DFT results

Calculations on RbScP2S7 (C2, monoclinic) with r²SCAN + SOC yield a valence spin splitting of 0.00 meV and a conduction spin splitting of 1 meV.